Computed values

Within transition-state theory on r2SCAN+rVV10, a lone Mo ad-atom on Al(110) (remark: this method missed its lab check on barriers; the adatom is metastable, as it's lower once it enters or rearranges the surface; the prefactor is assumed, and may be tenfold off; only a scale, as the barrier is under 3 kT) is found to have a rate per path of exchange with a surface atom (250 °C) of 2.5e+11 s⁻¹ and a rate per path of exchange with a surface atom (400 °C) of 4.8e+11 s⁻¹.

the Ru monomer on Ta(110) with a quarter of the first-layer atoms replaced by Ir was studied in transition-state theory on r2SCAN+rVV10 (remark: not checked against measurements; the added element's arrangement is assumed; the prefactor is assumed, and may be tenfold off), where its rate per path of exchange with a surface atom (25 °C) equals 0.087 s⁻¹, its rate per path of exchange with a surface atom (100 °C) equals 45 s⁻¹, its rate per path of exchange with a surface atom (250 °C) equals 56000 s⁻¹ and its rate per path of exchange with a surface atom (400 °C) equals 2.9e+06 s⁻¹.

a single Cu adatom on a pseudomorphic Zn monolayer on Cu(100) was studied in transition-state theory on r2SCAN+rVV10 (remark: not checked against measurements; the added element's arrangement is assumed; the prefactor is assumed, and may be tenfold off), where its rate per path of exchange with a surface atom (25 °C) equals 2.1e+09 s⁻¹, its rate per path of exchange with a surface atom (100 °C) equals 9.1e+09 s⁻¹, its rate per path of exchange with a surface atom (250 °C) equals 5e+10 s⁻¹ and its rate per path of exchange with a surface atom (400 °C) equals 1.3e+11 s⁻¹.

the Cu monomer on W(110) with a quarter of the first-layer atoms replaced by Ga was studied in transition-state theory on r2SCAN+rVV10 (remark: not checked against measurements; the added element's arrangement is assumed; the prefactor is assumed, and may be tenfold off), where its rate per path of exchange with a surface atom (25 °C) equals 0.0097 s⁻¹, its rate per path of exchange with a surface atom (100 °C) equals 6.8 s⁻¹, its rate per path of exchange with a surface atom (250 °C) equals 12000 s⁻¹ and its rate per path of exchange with a surface atom (400 °C) equals 770000 s⁻¹.

the Cu monomer on Mo(110) with a quarter of the first-layer atoms replaced by Sb was studied in transition-state theory on RPBE with r2SCAN+rVV10's prefactor (remark: not checked against measurements; the added element's arrangement is assumed; the prefactor is assumed, and may be tenfold off), where its rate per path of exchange with a surface atom (25 °C) equals 950 s⁻¹, its rate per path of exchange with a surface atom (100 °C) equals 77000 s⁻¹, its rate per path of exchange with a surface atom (250 °C) equals 1.2e+07 s⁻¹ and its rate per path of exchange with a surface atom (400 °C) equals 1.9e+08 s⁻¹.

Within transition-state theory on r2SCAN+rVV10 with PBEsol's prefactor, the Co monomer on Ru(0001) with a quarter of the first-layer atoms replaced by Si (remark: not checked against measurements; the slab's magnetism may be an artefact; the added element's arrangement is assumed; the prefactor is assumed, and may be tenfold off) is found to have a rate per path of exchange with a surface atom (25 °C) of 0.0024 s⁻¹, a rate per path of exchange with a surface atom (100 °C) of 2.8 s⁻¹, a rate per path of exchange with a surface atom (250 °C) of 9200 s⁻¹ and a rate per path of exchange with a surface atom (400 °C) of 810000 s⁻¹.